Formula	Space group	System	Method	Remark	Result	experiment
rhombohedral ClCsHRb	R3m	-	LDA	without LO-TO splitting	maximum zone-center phonon frequency (no LO-TO splitting) 592 1/cm	-
tetragonal ordered Rb₀.₅K₁.₅In₂PbSn	I4mm	-	LDA	doubtful: it includes the strain energy of another functional's geometry	formation energy from the elements -0.24 eV/atom	-
cubic Y-Ag compound YAg₅	F4̄3m	-	MACE-MPA-0 (machine-learned potential)	-	compression modulus 81 GPa	-
tetragonal potassium thallium vanadium selenide (K₂TlVSe₄)	I4̄2m	-	HSE06	-	theoretical direct band gap 2.211 eV	-
orthorhombic CN₂V₃	Ima2	-	PBEsol	without LO-TO splitting	maximum zone-center phonon frequency (no LO-TO splitting) 762 1/cm	-
CdHgZn2Se4	P3m1	at 6 GPa	PET-OMat-S (machine-learned potential)	-	mean atomic volume 24.3 Å3/atom	-
HP3-silicon disulfide	-	-	PBEsol	-	theoretical energy gap 2.90 eV	-
tetragonal manganese cobalt antimonide (MnCo₅Sb)	P4/mmm	-	MACE-MPA-0 (machine-learned potential)	-	min. optical phonon freq. at Γ (imag. as negative) 91.06 1/cm	-
tetragonal iron cobalt antimonide (FeCo₂Sb)	I4/mmm	-1.5% equibiaxial strain in (001)	LDA	-	magnetization M 0.90 μB/atom	-
CdHg5S4Se2	P1	-	rVV10	-	polycrystalline longitudinal sound velocity 2.511 km s⁻¹; transverse sound velocity vt of the polycrystalline aggregate 1.364 km s⁻¹; Debye temperature from elastic constants 153.7 K	-
tetragonal silicon carbide (SiC)	P4₂/mnm	-	PET-MAD-S 1.6 (machine-learned potential)	-	average κL at 300 K 374.9 W m⁻¹ K⁻¹; lattice thermal conductivity perpendicular to the c axis at 300 K 320.8 W m⁻¹ K⁻¹; c-axis lattice thermal conductivity at 300 K 483.2 W m⁻¹ K⁻¹; isotropic average of the lattice thermal conductivity tensor at 300 K in the absence of isotopic disorder 406.2 W m⁻¹ K⁻¹	SiC (4H, P63mc): thermal conductivity = 345 W/(m K) (single crystal, along c, 300 K, semi-insulating); SiC (6H, P63mc): thermal conductivity = 4.9 W/(cm K) (293 K, doping 1e17 cm-3), thermal conductivity = 4.9 W/(cm K), or 490 W/(m K) (in the basal plane, 298 K)
cubic Ta-Ni compound TaNi₅	F4̄3m	ε_[111] = +2.4%, uniaxial	HSE06	-	theoretical energy gap 0.00 eV	-
4H-ZnS	P63mc	-0.5% uniaxial strain along [0001]	PBEsol	-	ΔE vs. the undeformed cell 0.289 meV/atom; applied uniaxial stress (σ > 0 for tension) -0.620 GPa	-
trigonal yttrium silver selenide (YAgSe₂)	P3̄m1	-	PET-OMat-S+D3(BJ) (machine-learned potential)	-	mean atomic volume 23.2 Å3/atom	-
monoclinic magnesium scandium aluminum oxide (Mg₂ScAl₃O₈)	Cm	-	r²SCAN	-	formation energy from the elements -3.21 eV/atom	-
cubic Ce-Ag-Ga compound CeAg₂Ga	Fm3̄m	-	r²SCAN	-	formation energy from the elements -0.25 eV/atom	-
NaCaBi	F-43m	-	PET-OMat-S (machine-learned potential)	without LO-TO splitting	maximum zone-center phonon frequency (no LO-TO splitting) 153 1/cm	-
hexagonal BaHMgP	P6₃mc	-	r²SCAN	-	static εr 12.0	-
Rb2NaInI4	P2/m	-	HSEsol	-	mean atomic volume 42.7 Å3/atom	-
chalcostibite CuSbS2	Pnma	-1% uniaxial strain along [001]	HSE06	-	theoretical direct band gap 1.583 eV	unstrained CuSbS2 (Pnma): smallest direct gap = 1.6 eV (300 K, optical absorption)
tetragonal zirconium tantalum silicide (ZrTaSi)	P4/nmm	-	HSE06	without LO-TO splitting	maximum zone-center phonon frequency (no LO-TO splitting) 361 1/cm	-
rhombohedral Ge₇S₅SeTe	R3m	-	B3LYP+SOC	-	theoretical energy gap 0.84 eV	-
tetragonal La-Cu compound La₂Cu	I4/mcm	-	r²SCAN	-	mean atomic volume 28.8 Å3/atom	-
tetragonal Br₂F₄GeRb₂	I4/mmm	+1.5% equibiaxial strain in (100)	PBEsol	without LO-TO splitting	maximum zone-center phonon frequency (no LO-TO splitting) 552 1/cm	-